Simulation summary

Formula & System & Method & Remark & Result \\
\hline
H-Si(110) surface with each top Si atom singly terminated & etch step (*Si)(*SiH)2SiH + H2O(g) → (*Si)(*SiH)2Si(OH) + H2(g) (H2O replacing H), 1.25 nm² cell & transition-state theory on HSE06-D3(BJ)//r2SCAN+rVV10 & r2SCAN+rVV10 missed its lab check on barriers & log base 10 of the number of barrier crossings per second per open site from the gas at 25 °C and 1 Torr -21.6; log base 10 of the number of barrier crossings per second per open site from the gas at 250 °C and 1 Torr -11.4; log base 10 of the number of barrier crossings per second per open site from the gas at 600 °C and 1 Torr -5.9; log₁₀ of the surface reaction rate constant k (s⁻¹) from the adsorbed state at 25 °C -15.5 \\
hydroxylated α-quartz SiO2(0001) surface with a geminal silanol density of 9.7 OH/nm² & etch step (*O)2Si(OH)2 + HF(g) → (*O)2SiF(OH) + H2O(g) (HF replacing OH, with a neighbouring group of the surface as the proton's relay), 1.44 nm² cell & transition-state theory on ωB97M-V//r2SCAN+rVV10 & r2SCAN+rVV10 missed its lab check on barriers; a lower path may exist & log10 of the rate in s⁻¹ at which a free site reacts over the barrier with the gas at 1 Torr, 25 °C -12.2; log10 of the rate in s⁻¹ at which a free site reacts over the barrier with the gas at 1 Torr, 250 °C -6.2; log10 of the rate in s⁻¹ at which a free site reacts over the barrier with the gas at 1 Torr, 600 °C -3.0; log10 k (k in s⁻¹) at 25 °C, starting from the adsorbed state -9.1; log10 k (k in s⁻¹) at 250 °C, starting from the adsorbed state -0.1; log10 k (k in s⁻¹) at 600 °C, starting from the adsorbed state 4.7 \\
Ge(111), with one H on each top Ge atom & etch step (*Ge)SiI3 + I2(g) → *GeI + SiI4(g) (I2 breaking the last Si-Ge back bond), 1.25 nm² cell & transition-state theory on HSE06-D3(BJ)//r2SCAN+rVV10 & r2SCAN+rVV10 missed its lab check on barriers; a lower path may exist & log base 10 of the number of barrier crossings per second per open site from the gas at 250 °C and 1 Torr -9.2; log base 10 of the number of barrier crossings per second per open site from the gas at 600 °C and 1 Torr -4.6; log₁₀ of the surface reaction rate constant k (s⁻¹) from the adsorbed state at 25 °C -18.0; log₁₀ of the surface reaction rate constant k (s⁻¹) from the adsorbed state at 250 °C -4.9; log₁₀ of the surface reaction rate constant k (s⁻¹) from the adsorbed state at 600 °C 2.0 \\
β-Si3N4(0001) with 6.0 NH2 and 6.0 NH per nm² & reaction N-SiHCl2* + NH3 → N-SiHCl(NH2)* + HCl (co-reactant's ligand exchange; following N-H* + SiHCl3 → N-SiHCl2* + HCl; the grafted Si is bonded to one NH of the surface), 1.50 nm² cell & transition-state theory on ωB97M-V//r2SCAN+rVV10 & r2SCAN+rVV10 missed its lab check on barriers; the products lie above the transition state & decadic logarithm of the rate per available site in 1/s, from the gas phase over the barrier, at 1 Torr and 100 °C 0.4; decadic logarithm of the rate per available site in 1/s, from the gas phase over the barrier, at 1 Torr and 200 °C 0.7; decadic logarithm of the rate per available site in 1/s, from the gas phase over the barrier, at 1 Torr and 300 °C 1.0; decadic logarithm of the rate per available site in 1/s, from the gas phase over the barrier, at 1 Torr and 400 °C 1.2; log10 k (s⁻¹) for barrier crossing from the adsorbed state, 100 °C 8.9; log10 k (s⁻¹) for barrier crossing from the adsorbed state, 200 °C 10.0 \\
H-terminated Si(001)-(2×1) & reaction Si3H8(g) + H* → Si2H5* + SiH4(g) (exchange with a surface group; the molecule's Si atom gives one of its own H atoms to the leaving group, and takes the surface's) at a surface Ge atom next to Si, 2.36 nm² cell & transition-state theory on ωB97M-V//r2SCAN+rVV10 & not checked against measurements & decadic logarithm of the rate per available site in 1/s, from the gas phase over the barrier, at 1 Torr and 400 °C -8.3; decadic logarithm of the rate per available site in 1/s, from the gas phase over the barrier, at 1 Torr and 600 °C -6.0; decadic logarithm of the rate per available site in 1/s, from the gas phase over the barrier, at 1 Torr and 800 °C -4.5; decadic logarithm of the rate per available site in 1/s, from the gas phase over the barrier, at 1 Torr and 1000 °C -3.5; log10 k (s⁻¹) for barrier crossing from the adsorbed state, 400 °C -0.5; log10 k (s⁻¹) for barrier crossing from the adsorbed state, 600 °C 2.6 \\
hydroxylated monoclinic ZrO2(-111) surface with a bridging OH density of 4.5 nm⁻² & reaction O-Zr(C5H5)(NMe2)2* + H2O → O-Zr(C5H5)(NMe2)(OH)* + HNMe2 (co-reactant's ligand exchange; following O-H* + ZrCp(NMe2)3 → O-Zr(C5H5)(NMe2)2* + HNMe2; the grafted Zr is bonded to two O of the surface), 1.33 nm² cell & transition-state theory on ωB97M-V//r2SCAN+rVV10 & r2SCAN+rVV10 missed its lab check on barriers; a higher saddle may lie on the way; the barrier may be largely the molecule's release from another site & decadic logarithm of the rate per available site in 1/s, from the gas phase over the barrier, at 1 Torr and 300 °C -4.3; decadic logarithm of the rate per available site in 1/s, from the gas phase over the barrier, at 1 Torr and 400 °C -3.4; log10 k (s⁻¹) for barrier crossing from the adsorbed state, 100 °C -10.7; log10 k (s⁻¹) for barrier crossing from the adsorbed state, 200 °C -5.8; log10 k (s⁻¹) for barrier crossing from the adsorbed state, 300 °C -2.6; log10 k (s⁻¹) for barrier crossing from the adsorbed state, 400 °C -0.3 \\
H-terminated 4H-SiC(0001) (one H per surface Si atom) & etch step (*C)3SiH + H(g) → (*C)2SiH2 + *C• (H• breaking the Si-C back bond, from the Si side), 0.98 nm² cell & transition-state theory on HSE06-D3(BJ)//r2SCAN+rVV10 with a ωB97M-V cluster correction & r2SCAN+rVV10 missed its lab check on barriers; a lower path may exist; on the hexagonally stacked one of this polytype's two terraces; semilocal DFT tends to lower or remove radicals' barriers & log base 10 of the number of barrier crossings per second per open site from the gas at 25 °C and 1 Torr -10.1; log base 10 of the number of barrier crossings per second per open site from the gas at 250 °C and 1 Torr -3.7; log base 10 of the number of barrier crossings per second per open site from the gas at 600 °C and 1 Torr -0.3 \\
fluorinated (111) surface of cubic bixbyite In2O3, 3.4 F atoms/nm² & ligand transfer F* + HI → I* + HF, which hands I to a top In atom (originally bonded to 3 O and 3 F), 1.78 nm² cell & transition-state theory on HSE06-D3(BJ)//r2SCAN+rVV10 & r2SCAN+rVV10 missed its lab check on barriers & log10 of the rate in s⁻¹ at which a free site reacts over the barrier with the gas at 1 Torr, 150 °C 0.0; log10 of the rate in s⁻¹ at which a free site reacts over the barrier with the gas at 1 Torr, 250 °C 0.5; log10 of the rate in s⁻¹ at which a free site reacts over the barrier with the gas at 1 Torr, 350 °C 0.8; log10 k (k in s⁻¹) at 150 °C, starting from the adsorbed state 6.0; log10 k (k in s⁻¹) at 250 °C, starting from the adsorbed state 7.1; log10 k (k in s⁻¹) at 350 °C, starting from the adsorbed state 7.9 \\
hydroxylated alpha-Al2O3 (0001) surface with 15.3 bridging OH groups per square nanometre & reaction O-MoF5* + H2O → O-MoF4(OH)* + HF (co-reactant's ligand exchange; following O-H* + MoF6 → O-MoF5* + HF; the grafted Mo is bonded to one O of the surface), 1.37 nm² cell & transition-state theory on HSE06-D3(BJ)//r2SCAN+rVV10 & r2SCAN+rVV10 missed its lab check on barriers; the saddle may be that of another motion & decadic logarithm of the rate per available site in 1/s, from the gas phase over the barrier, at 1 Torr and 100 °C -3.4; decadic logarithm of the rate per available site in 1/s, from the gas phase over the barrier, at 1 Torr and 200 °C -2.8; decadic logarithm of the rate per available site in 1/s, from the gas phase over the barrier, at 1 Torr and 300 °C -2.4; decadic logarithm of the rate per available site in 1/s, from the gas phase over the barrier, at 1 Torr and 400 °C -2.1; log10 k (s⁻¹) for barrier crossing from the adsorbed state, 100 °C -1.3; log10 k (s⁻¹) for barrier crossing from the adsorbed state, 200 °C 1.1 \\
fluorinated monoclinic HfO2(-111) surface at a F coverage of 18.3 nm⁻² & ligand transfer F* + Zn(CH3)2 → CH3* + ZnF(CH3), which hands CH3 to a top Hf atom (originally bonded to 5 F and 3 O), 1.31 nm² cell & transition-state theory on ωB97M-V//r2SCAN+rVV10 & r2SCAN+rVV10 missed its lab check on barriers; a lower path may exist; the products lie above the transition state; the starting site has a lower form; the surface is metastable, as it has a lower form & log10 of the rate in s⁻¹ at which a free site reacts over the barrier with the gas at 1 Torr, 150 °C -3.6; log10 of the rate in s⁻¹ at which a free site reacts over the barrier with the gas at 1 Torr, 250 °C -2.7; log10 of the rate in s⁻¹ at which a free site reacts over the barrier with the gas at 1 Torr, 350 °C -2.1; log10 k (k in s⁻¹) at 150 °C, starting from the adsorbed state 2.2; log10 k (k in s⁻¹) at 250 °C, starting from the adsorbed state 4.0; log10 k (k in s⁻¹) at 350 °C, starting from the adsorbed state 5.2 \\
amorphous InGaZnO4 with 6.9 OH/nm² & reaction O-Ta(NMe2)4* + H2O → O-Ta(NMe2)3(OH)* + HNMe2 (co-reactant's ligand exchange; following O-H* + Ta(NMe2)5 → O-Ta(NMe2)4* + HNMe2; the grafted Ta is bonded to two O of the surface), 1.16 nm² cell & transition-state theory on HSE06-D3(BJ)//r2SCAN+rVV10 & r2SCAN+rVV10 missed its lab check on barriers; a higher saddle may lie on the way; a lower path may exist; one patch of a glass that a learned potential made; the barrier may be largely the molecule's release from another site & decadic logarithm of the rate per available site in 1/s, from the gas phase over the barrier, at 1 Torr and 100 °C -7.4; decadic logarithm of the rate per available site in 1/s, from the gas phase over the barrier, at 1 Torr and 200 °C -5.5; decadic logarithm of the rate per available site in 1/s, from the gas phase over the barrier, at 1 Torr and 300 °C -4.3; decadic logarithm of the rate per available site in 1/s, from the gas phase over the barrier, at 1 Torr and 400 °C -3.5; log10 k (s⁻¹) for barrier crossing from the adsorbed state, 100 °C -6.8; log10 k (s⁻¹) for barrier crossing from the adsorbed state, 200 °C -2.6 \\
hydroxylated wurtzite ZnO(0001), with 5.6 bridging OH per nm² & reaction O-ZnEt* + N2O → O-Zn(OEt)* + N2 (oxidant's insertion; following O-H* + ZnEt2 → O-ZnEt* + C2H6; the grafted Zn is bonded to one O and one OH of the surface), 1.08 nm² cell & transition-state theory on r2SCAN+rVV10 & not checked against measurements; a structure isn't fully relaxed; the polar slab has an unscreened field & decadic logarithm of the rate per available site in 1/s, from the gas phase over the barrier, at 1 Torr and 100 °C -13.0; decadic logarithm of the rate per available site in 1/s, from the gas phase over the barrier, at 1 Torr and 200 °C -9.6; decadic logarithm of the rate per available site in 1/s, from the gas phase over the barrier, at 1 Torr and 300 °C -7.3; decadic logarithm of the rate per available site in 1/s, from the gas phase over the barrier, at 1 Torr and 400 °C -5.7; log10 k (s⁻¹) for barrier crossing from the adsorbed state, 100 °C -7.6; log10 k (s⁻¹) for barrier crossing from the adsorbed state, 200 °C -3.3 \\
Cu(100) at zero adsorbate coverage & etch step HF(g) → F (on 2 Cu) + H (on 2 Cu) (HF breaking its H-F bond), 1.01 nm² cell & transition-state theory on r2SCAN+rVV10 & not checked against measurements & log10 of the rate in s⁻¹ at which a free site reacts over the barrier with the gas at 1 Torr, 25 °C 1.9; log10 of the rate in s⁻¹ at which a free site reacts over the barrier with the gas at 1 Torr, 250 °C 2.5; log10 of the rate in s⁻¹ at which a free site reacts over the barrier with the gas at 1 Torr, 600 °C 2.9; log10 k (k in s⁻¹) at 25 °C, starting from the adsorbed state 6.4; log10 k (k in s⁻¹) at 250 °C, starting from the adsorbed state 8.5; log10 k (k in s⁻¹) at 600 °C, starting from the adsorbed state 9.7 \\
(111) facet of CaF2 & ligand transfer F* + AlCl(CH3)2 → Cl* + AlF(CH3)2, which hands Cl to a top Ca atom (originally bonded to 7 F), 1.52 nm² cell & transition-state theory on RPBE//r2SCAN+rVV10 & r2SCAN+rVV10 missed its lab check on barriers; a higher saddle may lie on the way; a lower path may exist; the products lie above the transition state & log10 of the rate in s⁻¹ at which a free site reacts over the barrier with the gas at 1 Torr, 350 °C -2.8; log10 k (k in s⁻¹) at 150 °C, starting from the adsorbed state 3.1; log10 k (k in s⁻¹) at 250 °C, starting from the adsorbed state 4.9; log10 k (k in s⁻¹) at 350 °C, starting from the adsorbed state 6.1 \\